Simulation summary

According to PET-OMat-S (machine-learned potential), RuCo2Ni in P-6m2 has an elastic modulus C44 of 89.34 GPa, a ν (Hill average) of 0.280, a speed of sound (longitudinal, polycrystalline) of 5.804 km s⁻¹, an isotropic aggregate V_S of 3.208 km s⁻¹ and an elastic Debye temperature θ_D of 468.0 K. At the PBEsol level, Ba2AlTaO6 in No. 123 shows a softest optical mode frequency at q = 0 (negative if unstable) of 108.1 cm-1. At the r2SCAN level, HfS2 in No. 227 shows a ν (Hill average) of 0.225, a speed of sound (longitudinal, polycrystalline) of 4.004 km s⁻¹, an isotropic aggregate V_S of 2.386 km s⁻¹ and an elastic Debye temperature θ_D of 276.7 K. According to LDA, δ-Ni2Al3 in P-3m1 has a N(E) within ~0.2 eV of E_F of 0.259 states/eV per atom. At the B3LYP level, ordered CdTe0.5S0.5 in No. 8 shows a calculated smallest direct gap of 1.955 eV. At the GFN1-xTB (tight binding) level, Ag4FCl3 in No. 123 (under biaxial strain of +0.5% in the (110) plane) shows an electron band mass of 0.92 m₀. At the LDA level, SnMoTe4 in P21/m (at 3 GPa) shows a calculated energy band gap of 0.00 eV. According to SevenNet-0 (machine-learned potential), Nb2RuIrO8 in No. 65 (uniaxial strain ε = -3% along [010]) has a mean atomic volume of 11.4 Å³/atom.